Th₃₁Tb (#221)
functional: r2SCAN meta-GGA
crystallographic density D_x: 11.86 g cm⁻³
energy relative to competing phases: 8 meV per atom
DOS(E_F): 1.19 per eV per atom